Calculated properties

According to vdW-DF3-opt2, Cd2SiGeP2As2 (P1) (remark: doubtful: it includes the strain energy of another functional's geometry) has an alloy formation enthalpy from the Cc parent compounds CdSiPAs and CdGePAs of 0.329 meV per atom.
According to vdW-DF3-opt2, ordered CdSi0.75Ge0.25PAs (P1) (remark: doubtful: it includes the strain energy of another functional's geometry) has an alloy formation enthalpy from the Cc parent compounds CdSiPAs and CdGePAs of 0.846 meV per atom.